DFT results

| Compound | Space group | Case | Functional | Remark | Conduction band minimum below the vacuum level [eV] |
|---|---|---|---|---|---|
| SrTa₂O₆ (strontium metatantalate) | - | (010) surface slab, around 8 Å in thickness, indices relative to the ordered structure's axes | LDA | - | 3.2 |
| tetragonal Rb₂PdH₂ (rubidium palladium hydride) | I4/mmm, #139 | (001) slab, 12.7 Å thick film | AM05 | - | 0.4 |
| Mg2Pb2SnS5 | R3m | (11-20) surface, 5.9 Å film | vdW-DF2 | - | 4.2 |
| HfSn₄S₉Se | - | nanosheet | PBEsol | - | 5.6 |
| monoclinic MgCdSSe(010) surface | Pm, #6 | 14.6 Å thick film | LDA | - | 4.4 |
| monoclinic Ba₂ZnNAs(010) surface | P2₁/m, #11 | 8.3 Å thick film | HISS | - | 1.8 |
| tetragonal SrBe₂N₂ (strontium beryllium nitride) | I4/mcm, #140 | (100) slab, 8.4 Å thick film | HSE12 | - | 2.3 |
| monoclinic ordered W₀.₄Mo₀.₆S₂ | Cm, #8 | nanosheet, 1-layer-thick film | HSE06+D3(BJ) | - | 4.0 |
| orthorhombic CdZnSSe(100) surface | Pmn2₁, #31 | 6.1 Å thick film | r2SCAN+D4 | - | 3.7 |
| tetragonal BeZn₃Se₄ (beryllium zinc selenide) | I4̄2m, #121 | (100) slab, 13.8 Å thick film | HSE06 | - | 4.7 |
| As₂O₃ (arsenic(III) oxide) | - | neutral O vacancy (site 2 of 3) in a sheet, 20-atom simulation cell | HSE12 | - | 2.0 |
| Rb2NiCl5 | I4mm | (100) surface, 14.1 Å film | vdW-DF2 | - | 6.1 |
| monoclinic HfZrSSe₃ | Cm, #8 | nanosheet, layer count 3 | LDA | - | 5.4 |
| RbAg2Cl3 | - | (010) film, about 8 Å thick (on the ordered crystal's own axes), with Au for the outermost Ag | PBEsol | - | 4.3 |
| Cu2InAlTe4 | I-4 | (100) surface, 6.1 Å film | PBEsol | - | 3.9 |
| orthorhombic GaTaO₄ (gallium tantalate) | Pbcn, #60 | (010) slab, 5.8 Å thick film | r2SCAN | - | 3.5 |
| monoclinic K₂HgTe₂ (potassium mercury telluride) | C2/m, #12 | (110) slab, 14.6 Å thick film | PBEsol+D3 | - | 1.9 |
| tetragonal MgLa₂SiO₆(100) surface | I4/m, #87 | 10.7 Å thick film | PBEsol | - | 2.5 |
| ordered GaP₀.₅As₀.₅ | - | (010) surface slab, ~14 Å thick ({11-20} of the parent hexagonal lattice) | r2SCAN | - | 4.3 |
| tetragonal Cs₄TeHI(100) surface | I4mm, #107 | 14.1 Å thick film | PBEsol | - | 1.5 |
| In₂Si₂P₃Br₃ | - | nanosheet | r2SCAN | doubtful | 4.0 |
| CuBiO3 | P21/c | (001) surface, 4.2 Å film | r2SCAN+D3(BJ)-ATM | - | 5.0 |
| tetragonal CsTl₂NbTe₄ (cesium thallium niobium telluride) | I4̄2m, #121 | (100) slab, 16.4 Å thick film | optB88-vdW | - | 4.0 |
| Ag2InGaTe4 | I-42m | (100) surface, 6.3 Å film | r2SCAN | - | 3.9 |